Simulation summary

| crystal | space group | case | theory | remark | result |
|---|---|---|---|---|---|
| 4H-SiC | P6_3mc, no. 186 | Al-Al pair (Al_Si–Al_Si), 4H polytype, charge -1, spin 1/2, on the hexagonal site of Si and the hexagonal site of Si, about Cs symmetry, nucleus: C with 4 Si at 1.87 to 1.89 Å, 2.99 Å from the atom with the most spin, mean of 2 alike | r²SCAN on HSE06 geometries | - | net spin on the atom (in its Voronoi cell) 0.022 electrons |
| diamond cubic Si | Fd-3m | N on Si's site next to S on Si's site, charge 0, spin 1/2, about C3v symmetry, nucleus: Si with 1 S at 2.31 Å and 3 Si at 2.33 to 2.35 Å, with the most spin, mean of 3 alike | r²SCAN on HSE06 geometries | the cell is far too small for this state; sensitive to the k-mesh | net spin on the atom (in its Voronoi cell) 0.063 electrons |
| alpha-quartz SiO2 | P3_221, no. 154 | Hf-Sn pair (Hf_Si–Sn_Si), charge -1, spin 1/2, about C1 symmetry, nucleus: Si with 4 O at 1.59 to 1.64 Å, 3.03 Å from the atom with the most spin | HSE06 | a lower, rearranged state exists | net spin on the atom (in its Voronoi cell) 0.002 electrons; net s spin on the atom (in its PAW sphere) -0.001 electrons; net p spin on the atom (in its PAW sphere) -0.002 electrons |
| zinc-blende GaP | F-43m | Mg on Ga's site next to a vacancy of P, charge -1, spin 1/2, about Cs symmetry, nucleus: P with 4 Ga at 2.35 to 2.38 Å, 5.85 Å from the atom with the most spin, mean of 2 alike | PBEsol on HSE06 geometries | - | net spin on the atom (in its Voronoi cell) 0.034 electrons |
| baddeleyite-type HfO2 | - | Y-Y pair (Y_Hf–Y_Hf), charge -1, spin 1/2, about C1 symmetry, nucleus: Y with 7 O at 2.17 to 2.34 Å, part of the defect, 2.33 Å from the atom with the most spin | PBEsol on HSE06 geometries | a lower, rearranged state exists | net spin on the atom (in its Voronoi cell) -0.005 electrons |
| hexagonal La2O3 | P-3m1, no. 164 | Y-Y pair (Y_La–Y_La), charge -1, spin 1/2, about C1 symmetry, nucleus: La with 7 O at 2.36 to 2.89 Å, 3.73 Å from the atom with the most spin | r²SCAN on HSE06 geometries | the defect's images may have set the spin's place | net spin on the atom (in its Voronoi cell) 0.064 electrons |
| sinoite (Si2N2O) | - | Bi at the Si position (Bi_Si), charge 0, spin 1/2, about C1 symmetry, nucleus: Si with 1 O at 1.63 Å and 3 N at 1.72 to 1.73 Å, 1.63 Å from the atom with the most spin | DD-PBE0 on HSE06 geometries | - | net spin on the atom (in its Voronoi cell) -0.004 electrons |
| cubic Y2O3 | Ia-3, no. 206 | Al-O pair (Al_Y–O_i), charge +1, spin 1/2, on the Y site with 6 O at a mean 2.28 Å, about C1 symmetry, nucleus: Y with 7 O at 2.23 to 2.51 Å, 2.25 Å from the atom with the most spin | PBEsol on HSE06 geometries | this charge is never the stable one | net spin on the atom (in its Voronoi cell) -0.009 electrons |
| cubic diamond (C) | - | substitutional Cd (Cd_C), charge -1, spin 1/2, about C3v symmetry, nucleus: C with 4 C at 1.49 to 1.56 Å, 1.49 Å from the atom with the most spin, mean of 3 alike | r²SCAN on HSE06 geometries | - | net spin on the atom (in its Voronoi cell) -0.003 electrons |
| rutile TiO2 | P4_2/mnm, no. 136 | Os at the Ti position (Os_Ti), charge +3, spin 1/2, about D2h symmetry, nucleus: Ti with 6 O at 1.85 to 2.07 Å, 3.07 Å from the atom with the most spin, mean of 2 alike | r²SCAN on HSE06 geometries | - | net spin on the atom (in its Voronoi cell) 0.014 electrons |
| alpha-Al2O3 | R-3c | La on Al's site next to Zr on Al's site, charge 0, spin 1/2, about C3 symmetry, nucleus: La with 9 O at 2.15 to 2.95 Å, part of the defect, 3.04 Å from the atom with the most spin | PBEsol on HSE06 geometries | - | net spin on the atom (in its Voronoi cell) 0.133 electrons |
| w-AlN | - | Hf at the Al position (Hf_Al), charge -1, spin 1, about Cs symmetry, nucleus: Hf with 5 N at 2.06 to 2.80 Å, part of the defect and with the most spin | DD-PBE0 on HSE06 geometries | the ground state is unsure | net spin on the atom (in its Voronoi cell) 0.706 electrons |
| rutile SnO2 | P4_2/mnm, no. 136 | Tc at the Sn position (Tc_Sn), charge +1, spin 1, about C2h symmetry, nucleus: Sn with 6 O at 2.05 to 2.14 Å, 3.73 Å from the atom with the most spin, mean of 4 alike | HSE06 | - | net spin on the atom (in its Voronoi cell) 0.003 electrons; net s spin on the atom (in its PAW sphere) 0.002 electrons; net p spin on the atom (in its PAW sphere) 0.002 electrons; net d spin on the atom (in its PAW sphere) 0.002 electrons |
| HfSiO4 | I41/amd | Al on Si's site next to Si on Hf's site, charge 0, spin 1/2, about C1 symmetry, nucleus: Al with 4 O at 1.73 to 1.87 Å, part of the defect, 1.87 Å from the atom with the most spin | DD-PBE0 on HSE06 geometries | a lower, rearranged state exists | net spin on the atom (in its Voronoi cell) -0.002 electrons |
| β-Ga2O3 | - | Li-Ti pair (Li_Ga–Ti_Ga), charge +1, spin 1, on the Ga site with 4 O at a mean 1.84 Å and the Ga site with 6 O at a mean 2.00 Å, about C1 symmetry, nucleus: Ti with 6 O at 1.75 to 2.21 Å, part of the defect, 4.55 Å from the atom with the most spin | PBEsol on HSE06 geometries | - | net spin on the atom (in its Voronoi cell) 0.000 electrons |
| HfZrO4 | Pc | W on Hf's site, polar orthorhombic phase, Hf and Zr in alternate (001) planes, charge -2, spin 1, about C1 symmetry, nucleus: W with 6 O at 2.07 to 2.28 Å and 1 Zr at 2.87 Å, part of the defect and with the most spin | PBEsol on HSE06 geometries | this charge is never the stable one | net spin on the atom (in its Voronoi cell) 1.391 electrons |
| wurtzite GaN | P63mc | Ca on Ga's site next to Mn on Ga's site, charge +1, spin 1, about Cs symmetry, nucleus: Mn with 4 N at 1.73 to 1.83 Å, part of the defect and with the most spin | r²SCAN on HSE06 geometries | - | net spin on the atom (in its Voronoi cell) 1.910 electrons |
| β-Si3N4 | P63/m | Ge on Si's site next to P on Si's site, charge 0, spin 1/2, about C1 symmetry, nucleus: Si with 4 N at 1.72 to 1.74 Å, 5.93 Å from the atom with the most spin | PBEsol on HSE06 geometries | this charge is never the stable one | net spin on the atom (in its Voronoi cell) 0.013 electrons |
| zinc-blende GaAs | F-43m, no. 216 | B-Ga pair (B_Ga–Ga_As), charge -1, spin 1/2, about Cs symmetry, nucleus: Ga with 3 As at 2.46 to 2.52 Å and 1 Ga at 2.52 Å, 2.52 Å from the atom with the most spin, mean of 2 alike | PBEsol on HSE06 geometries | - | net spin on the atom (in its Voronoi cell) 0.118 electrons |
| InGaZnO4 | P2/m | W on In's site next to Zn on Ga's site, Ga and Zn ordered in rows, charge +1, spin 1/2, on the In site with 6 O at a mean 2.19 Å, about C1 symmetry, nucleus: W with 6 O at 1.87 to 2.07 Å, part of the defect and with the most spin | PBEsol on HSE06 geometries | - | net spin on the atom (in its Voronoi cell) 0.654 electrons |
| tetragonal SrTiO3 | - | Os at the Ti position (Os_Ti), charge +3, spin 1/2, about C1 symmetry, nucleus: Ti with 6 O at 1.86 to 2.11 Å, 4.0 Å from the atom with the most spin, mean of 2 alike | PBEsol on HSE06 geometries | some of the distortion may be the host's own | net spin on the atom (in its Voronoi cell) 0.006 electrons |
| MgO | Fm-3m | Li on Mg's site next to Li on Mg's site, charge -1, spin 1/2, about C2v symmetry, nucleus: Mg with 6 O at 2.04 to 2.13 Å, 2.1 Å from the atom with the most spin, mean of 2 alike | r²SCAN on HSE06 geometries | HSE06, which gave the structure, may spread the hole too far | net spin on the atom (in its Voronoi cell) -0.001 electrons |
| rutile GeO2 | - | Rh at the Ge position (Rh_Ge), charge 0, spin 1/2, about D2h symmetry, nucleus: Rh with 6 O at 1.93 to 1.95 Å, part of the defect and with the most spin | HSE06 | - | net spin on the atom (in its Voronoi cell) 0.691 electrons; net s spin on the atom (in its PAW sphere) 0.003 electrons; net p spin on the atom (in its PAW sphere) 0.001 electrons; net d spin on the atom (in its PAW sphere) 0.683 electrons |
| zinc-blende SiGe | F-43m, no. 216 | Ni at the Si position (Ni_Si), an ordered alloy, charge -1, spin 1/2, about Cs symmetry, nucleus: Si with 4 Ge at 2.40 to 2.42 Å, 3.74 Å from the atom with the most spin, mean of 2 alike | DD-PBE0 on HSE06 geometries | not the lowest state that a search found; not HSE06's ground state | net spin on the atom (in its Voronoi cell) 0.017 electrons |